Computed values

[r2SCAN+rVV10] gallium (010)/B-terminated vanadium diboride (0001): reversible work per unit area to separate the interface into two free surfaces = 2.43 J/m², interfacial work of adhesion (bounded above by 2γ of the metal) = 2.43 J/m², equilibrium interfacial distance d0 = 1.99 angstrom
[r2SCAN+rVV10] silver gallium sulfide (103) on copper indium diselenide (103): reversible work per unit area to separate the interface into two free surfaces = 1.45 J/m², closest atomic contact across the interface = 2.30 angstrom, interfacial dipole = 0.68 eV
[r2SCAN+rVV10] chrome carbide (001) on scandium aluminate (001) (remark: this method failed a lab check: work of separation): work per unit area to separate the interface into two free surfaces = 2.17 J/m²
[r2SCAN+rVV10] Zr5Si3 (10-10) on Co2MnSi (110): work per unit area to separate the interface into two free surfaces = 3.83 J/m², minimum distance across the interface d_min = 2.35 angstrom, Φ(Zr5Si3) − Φ(Co2MnSi) = -0.35 eV
[r2SCAN+rVV10] Ni3Sn4 (001) on tetraindium triselenide (010) (remark: this method failed a lab check: work of separation): work per unit area to separate the interface into two free surfaces = 0.62 J/m²
[r2SCAN+rVV10] AlInN2 (100) [wurtzite (11-20)] on lithium telluride (111): work per unit area to separate the interface into two free surfaces = 1.20 J/m², minimum distance across the interface d_min = 1.89 angstrom, interfacial dipole = 1.12 eV
[r2SCAN+rVV10] cadmium telluride (110) on tin monoxide (001): work per unit area to separate the interface into two free surfaces = 0.20 J/m², minimum distance across the interface d_min = 3.82 angstrom, interfacial dipole = -0.01 eV
[r2SCAN+rVV10] V3Sb (111) on dititanium nitride (110): work per unit area to separate the interface into two free surfaces = 4.45 J/m², minimum distance across the interface d_min = 2.34 angstrom, Φ(V3Sb) − Φ(Ti2N) = 0.53 eV
[r2SCAN+rVV10] TaNi2 (001) on Ba3P4 (100) (remark: this method failed a lab check: work of separation): work per unit area to separate the interface into two free surfaces = 2.64 J/m²
[r2SCAN+rVV10] BaAg2 (011) on praseodymium hexaboride (111): work per unit area to separate the interface into two free surfaces = 1.18 J/m², minimum distance across the interface d_min = 2.36 angstrom, Φ(BaAg2) − Φ(PrB6) = -1.73 eV
[r2SCAN+rVV10] zirconium disilicide (010) on tungsten trioxide (001) (remark: this method failed a lab check: work of separation): work per unit area to separate the interface into two free surfaces = 2.19 J/m²
[r2SCAN+rVV10] Pmn21 Cu2MgSiSe4(110) on P63mc ZnO(10-10): work per unit area to separate the interface into two free surfaces = 0.73 J/m², minimum distance across the interface d_min = 1.86 angstrom, interfacial dipole = 0.04 eV
[r2SCAN+rVV10] hafnium oxide (010) (Pbca) on calcium cyanamide (01-12): work per unit area to separate the interface into two free surfaces = 1.30 J/m², minimum distance across the interface d_min = 2.17 angstrom, interfacial dipole = 2.06 eV
[r2SCAN+rVV10] hafnium disilicide (010) on barium selenide (100) (remark: this method failed a lab check: work of separation): work per unit area to separate the interface into two free surfaces = 0.78 J/m²
[r2SCAN+rVV10] Pm-3m Ti3AlN(110) on Pnma CaSnO3(001) (remark: this method failed a lab check: work of separation): work per unit area to separate the interface into two free surfaces = 4.55 J/m²
[r2SCAN+rVV10] Y4C5 (010) on NbPd3 (101): work per unit area to separate the interface into two free surfaces = 4.23 J/m², minimum distance across the interface d_min = 2.01 angstrom, Φ(Y4C5) − Φ(NbPd3) = -0.88 eV
[r2SCAN+rVV10] zirconium disilicide (010) on titanium diselenide (0001): work per unit area to separate the interface into two free surfaces = 1.96 J/m², minimum distance across the interface d_min = 2.65 angstrom, Φ(ZrSi2) − Φ(TiSe2) = -2.06 eV
[r2SCAN+rVV10] barium tungstate (001) on nickel oxide (100): work per unit area to separate the interface into two free surfaces = 0.83 J/m², minimum distance across the interface d_min = 2.16 angstrom, interfacial dipole = -0.30 eV
[r2SCAN+rVV10] Cu(111) on VC(001) (rock salt structure): reversible work per unit area to separate the interface into two free surfaces = 2.45 J/m², interfacial work of adhesion (bounded above by 2γ of the metal) = 2.45 J/m², wetting angle = 71 °, equilibrium interfacial distance d0 = 1.99 angstrom
[r2SCAN+rVV10] AlInAs2 (112) [zincblende (110)] on InGaP2 (100) [zincblende (110)], coincidence cell 3: reversible work per unit area to separate the interface into two free surfaces = 1.79 J/m², closest atomic contact across the interface = 2.37 angstrom, interfacial dipole = -0.27 eV
[r2SCAN+rVV10] strontium orthotitanate (001) on indium phosphide (100): work per unit area to separate the interface into two free surfaces = 0.88 J/m², minimum distance across the interface d_min = 2.14 angstrom, interfacial dipole = -2.87 eV
[r2SCAN+rVV10] Fd-3m YIr2(110) on R-3m RbTmO2(10-14) (remark: this method failed a lab check: work of separation): work per unit area to separate the interface into two free surfaces = 1.75 J/m²
[r2SCAN+rVV10] Cr(110) on RuSi(110) (caesium chloride structure): reversible work per unit area to separate the interface into two free surfaces = 4.53 J/m², interfacial work of adhesion (bounded above by 2γ of the metal) = 4.53 J/m², wetting angle = 64 °, equilibrium interfacial distance d0 = 2.10 angstrom
[r2SCAN+rVV10] SrN2O6 (111) on La4Ti3O12 (01-12): work per unit area to separate the interface into two free surfaces = 0.39 J/m², minimum distance across the interface d_min = 2.47 angstrom, interfacial dipole = 1.63 eV